DFT results

| Crystal | Symmetry | Case | Functional | Remark | Result |
|---|---|---|---|---|---|
| IrRu2 (001) | Cmcm, No. 63 | - | RPBE | on (001), next to Ru | RPBE activation energy for N2* dissociation 2.03 eV; dissociative adsorption barrier of gas-phase N2 (RPBE) 1.65 eV; dissociative chemisorption energy of N2 with fragments on neighbouring sites at the RPBE level 0.77 eV; RPBE transition-state energy for N2 dissociation 1.654 eV |
| Hf2ZnN | P63/mmc | (0001) surface | RPBE | on the Hf side of (0001), next to Hf | RPBE activation energy for N2* dissociation 0.57 eV; dissociative chemisorption energy of N2 with fragments on neighbouring sites at the RPBE level -4.67 eV |
| La2NiRh2 (131) | Cmce, No. 64 | - | RPBE | on (131), next to La, Ni and Rh | RPBE activation energy for N2* dissociation 0.89 eV; dissociative chemisorption energy of N2 with fragments on neighbouring sites at the RPBE level -0.41 eV; RPBE transition-state energy for N2 dissociation 0.311 eV |
| cubic dititanium carbide (100) | - | - | RPBE | on (100), next to Ti | RPBE activation energy for N2* dissociation 0.22 eV; dissociative chemisorption energy of N2 with fragments on neighbouring sites at the RPBE level -6.07 eV |